DFT results

- R-3m CsICl2(01-12) on P212121 BaGeO3(001): r2SCAN+rVV10 work of interfacial separation 0.31 J/m^2, shortest film–substrate distance 3.00 Å, dipole-induced potential shift at the interface 0.93 eV